Crystal, Space group, System, Method, Remark, Work function φ [eV]
HgSnSe2, R3m, "freestanding sheet, 2-layer", MS2, doubtful, 4.28
(001)-oriented SiSn surface, Fmmm, "d_slab = 16.4 Å, hydrogen termination", rev-vdW-DF2, doubtful, 4.14
Y2Ni3B6, Cmmm, "(010) surface, 4.3 Å film", r²SCAN, -, 2.94
BaCu2Sb2, P4/nmm, "(100) surface, 9.3 Å film", r2SCAN+SOC, -, 3.84
(11-20)-oriented ZrHfC surface, P3m1, 6.5-Å-thick slab, r2SCAN+SOC, -, 3.19
SrLa2, P-3m1, "(10-11) surface, 12.4 Å film", HSE, -, 2.66
(11-20)-oriented Cu5Ag2 surface, R-3m, 5.3-Å-thick slab, HSE, -, 4.15
VHf2S4Te2, C2/m, "freestanding sheet, number of layers: 1", LDA, -, 5.57
(110)-oriented Zr2ScMg surface, P4mm, 4.5-Å-thick slab, r²SCAN, -, 3.54
(110)-oriented Fe5Ta4Sc surface, P4/mmm, 6.4-Å-thick slab, HSE, doubtful, 4.39
(110)-oriented Au2RhNb2 surface, Immm, 9.3-Å-thick slab, rVV10, -, 5.03
BaNi2Si, -, "(100) film, about 10 Å thick", HISS+SOC, -, 2.71